Simulation summary

formula & case & functional & remark & harmonic wavenumber of the band's lowest mode [cm-1] & harmonic wavenumber of the band's highest mode [cm-1] \\
\hline
α-cristobalite SiO2(101) surface with 4.9 single silanol groups per nm² & band of the antisymmetric C-H stretch of CH3 bonded to Al (4 modes per cell) at the reacting site after the step Hf-O-H* + AlMe3 → Hf-O-AlMe2* + CH4 (earlier: HfCl4 binds at O-H and loses Cl as HCl, then H2O replaces the grafted group's Cl with OH, releasing HCl (three times)), cell covering 1.6 square nanometres & r²SCAN+rVV10 & such values missed their lab check in r2SCAN+rVV10; the product may have lower forms & 3064 & 3076 \\